We ran HSE06 hybrid DFT on ZnMgSiGeO6 in Cm and found that its mass per unit volume is 5.464 g/cm^3, its mean nearest-neighbour (NN) spacing is 1.870 Å, its lattice parameter a is 9.286 Å, its lattice constant b is 2.744 Å, its c-axis length is 6.836 Å and its β (conventional cell) is 91.80 degrees.
We ran DFT (PBEsol) on a (11-20) slab of Sr2AsI (~9 Å thick, indexed on the ordered crystal's axes, outermost As replaced by N) and found that its mean nearest-neighbour (NN) spacing is 2.714 Å, its out-of-plane distance between the outermost atoms is 6.722 Å and its dNN between a substituted site and the rest of the film is 2.339 Å.
When neutral antisite selenium on the tin sublattice (Se_Sn) (site 2 of 3) in PtSn3S4Se4 in P1 (24 atoms per supercell, pure elements as reference) is calculated with PET-OMAD-S+D3(BJ) (machine-learned potential), the formation energy E_f is 1.7 eV.
We ran MACE-MPA-0 (machine-learned potential) on germanium-site aluminum (Al_Ge) in Rh3BaGe2 in P6/mmm (1 out of 12) and found that its ΔE_sub is -0.2 eV.
We ran DFT-LDA on palladium-site copper (Cu_Pd) in Al4Ga2PdLa in P4/mmm (1 out of 4) and found that its average DOS within approximately ±0.4 eV of the Fermi level is 0.245 states/eV per atom.
We ran OFR2 on nitrogen-site sulfur (S_N) (site 1 of 3) in Nb2ZrN3 in P-6m2 (1 out of 24) (remark: doubtful: it includes the strain energy of another functional's geometry) and found that its ΔE_sub is 3.1 eV.
We ran BEEF-vdW on a 2D sheet of SnZr4Se10 in C2/m (1 ML) and found that its E_vac − E_CBM is 5.5 eV.
We ran r²SCAN-L on Hf substituting for Zn in ilmenite-type ZnSnO3 in R-3 (1 in 8) (remark: doubtful: it includes the strain energy of another functional's geometry) and found that its ΔE_sub is -4.0 eV.
We ran DFT-LDA on ScTe in P4/nmm and found that its average DOS within approximately ±0.2 eV of the Fermi level is 0.664 states/eV per atom and its average electron speed at the Fermi level is 3.649 10⁵ m/s.
When W4Ta2Ti in C2/m is calculated with DFT (PBEsol) (remark: without LO-TO splitting), the ω_max(Γ) is 267 cm-1.
We ran AM05 on a neutral Pd vacancy (5-fold site) in Y2Pd3CuGa4 in P-4m2 (30-atom cell) and found that its average DOS within approximately ±0.4 eV of the Fermi level is 0.570 states/eV per atom.
We ran DFT-LDA on the (100) surface of Cu5Al2Si in I4/mmm (3.8 Å film) and found that its electron work function is 4.7 eV.
When the (001) facet of ZrLu2O5 in Cmcm (t_film = 10.7 Å) is calculated with SevenNet-l3i5 (machine-learned potential), the surface energy σ is 1.3 J/m^2.
When the (11-20) facet of SnIn2SrO6 in R-3 (t_film = 8.3 Å) is calculated with HISS+SOC, the calculated band-gap energy is 4.1 eV.
We ran HSE06 hybrid DFT on a neutral molybdenum monovacancy (v_Mo) in Sn2Mo3V3 in R32 (32-atom simulation cell) and found that its average DOS within approximately ±0.4 eV of the Fermi level is 0.491 states/eV per atom.
We ran EV93 on the (110) facet of PtRhScY in P4mm (t_film = 9.4 Å) (remark: doubtful) and found that its average DOS within approximately ±0.2 eV of the Fermi level is 0.596 states/eV per atom.
When In6Ag4Au5 in Cm is calculated with DFT (PBEsol), the average DOS within approximately ±0.4 eV of the Fermi level is 0.357 states/eV per atom.
We ran r2SCAN meta-GGA on La3AgAu in Cmcm and found that its S-wave velocity of the polycrystalline material is 1.479 km/s and its Debye characteristic temperature from elastic data is 159.8 K.
When the (10-10) facet of AlTi2 in P63/mmc (t_film = 7.8 Å) is calculated with HSE06 hybrid DFT, the electron work function is 4.0 eV.
When Ga2CdGeN4 in I-42m is calculated with r2SCAN meta-GGA, the effective mass of electrons is 0.15 m0.
We ran HSE06 hybrid DFT on As substituting for Te (site 1 of 4) in Sn3Ge4S3Te4 in Cm (25% As) and found that its calculated energy gap between occupied and unoccupied states is 0.000 eV.
We ran MGGAC on the (110) facet of InPdRhY in F-43m (t_film = 9.4 Å) and found that its calculated band-gap energy is 0.0 eV.
When Br substituting for Se in MgAl2Se4 in I-42m (1 in 20) is calculated with r²SCAN+D4 (remark: doubtful: it includes the strain energy of another functional's geometry), the ΔE_sub is 1.7 eV.
We ran r2SCAN meta-GGA on the (110) facet of PbKF2Br in Cmcm (t_film = 10.8 Å) and found that its ionization potential (IP) is 5.6 eV.